PBEsol's bands and phonons, by Fröhlich's formula run on K2LiYBi2 in P-4m2 finished: Fröhlich coupling constant α of the more strongly coupled carrier = 2.5
PBEsol's bands and phonons, by Fröhlich's formula run on antifluorite Li2Te in Fm-3m finished: Fröhlich coupling constant α of the more strongly coupled carrier = 1.4